## an O vacancy with added N near the interface of amorphous HfO2 on amorphous SiO2 (model 2), 1.0 Å into the amorphous HfO2 from interface 1
HISS results
remark: one site in one model; includes a wider rearrangement of the stack; an unsure charge correction; the same calculation in HSE06 missed its lab check
transition level above valence band of amorphous HfO2 (+5/+4): 1.65 eV
transition level above valence band of amorphous HfO2 (+4/+2): 2.46 eV
transition level above valence band of amorphous HfO2 (+4/0): 2.44 eV